First-principles data

trigonal Sr4Ta2O9 (space group P-3c1) / r2SCAN+rVV10 / bulk modulus K: 110 GPa
kesterite Cu2BeSnSe4 / Boltzmann equation in r2SCAN / ratio of largest to smallest principal lattice thermal conductivity at 300 K from the phonon Boltzmann equation at the r²SCAN level: 1.03 / worst-direction phonon thermal conductivity k_ph at 300 K (Boltzmann transport, r2SCAN): 6.25 W/(m K) / mean phonon Γ/ω (r2SCAN, 300 K): 1.9 % / average lattice thermal conductivity at 300 K from the Boltzmann transport equation with r2SCAN: 6.31 W/(m K)
orthorhombic Sr2Pd5Sb3 (space group Ibam), (101) slab / DFT-r2SCAN / surface formation energy: 0.71 J m-2
tetragonal Ag2BeSiS4 (space group I-4) / r2SCAN+rVV10 (remark: without LO-TO splitting) / highest Γ-point phonon frequency: 531 1/cm
monoclinic AgMn3Cl8 (space group C2/m) / r2SCAN+rVV10 (remark: the magnetic order is undecided) / magnetic moment: 1.17 μ_B/atom
SrMg2Sb2 (space group P-3m1) / r2SCAN+rVV10 / shear modulus G: 30 GPa / elastic modulus (E): 72 GPa
rhombohedral Ta8Os (space group R-3), (0001) slab / r2SCAN+rVV10 / surface formation energy: 3.23 J m-2
half-Heusler titanium cobalt antimonide / DFT-HSE06 / computed direct band gap: 2.39 eV
trigonal InSnO3 (space group P-31m) / Boltzmann equation in r2SCAN / off-diagonal share of the lattice thermal conductivity at 300 K from r2SCAN Boltzmann transport: 1.11 % / ratio of largest to smallest principal lattice thermal conductivity at 300 K from the phonon Boltzmann equation at the r²SCAN level: 2.49 / lowest directional κ_L at 300 K (r2SCAN): 9.90 W/(m K) / mean relative phonon linewidth at 300 K (BTE, r2SCAN): 0.94 % / average lattice thermal conductivity at 300 K from the Boltzmann transport equation with r2SCAN: 19.84 W/(m K)
hexagonal CaCe2N3 (space group P63/mmc) / DFT-r2SCAN (remark: the magnetic order is undecided) / magnetic moment: 0.00 μ_B/atom
Sc4C2S (space group Cmcm) / DFT-r2SCAN / maximum local moment m_max: 0.15 Bohr magnetons / saturation magnetic polarisation J_s: 0.00 T / absolute DOS spin polarization at E_F: 0.00 % / energy of the lowest non-ferromagnetic order relative to the ferromagnetic state: -8 meV per magnetic atom
TiV3C4 (space group I4/mmm) / DFT-r2SCAN / transport spin polarization (negative if minority spins dominate): 0.00 % / smallest principal plasma frequency: 4.24 eV / largest principal value of the plasma frequency tensor: 5.46 eV / product of bulk resistivity and electron mean free path: 8.4 10⁻¹⁶ Ω m² / resistivity times electron mean free path along the axis where the product is smallest: 7.6 10⁻¹⁶ Ω m² / (ρλ)_max (worst axis): 10.7 10⁻¹⁶ Ω m²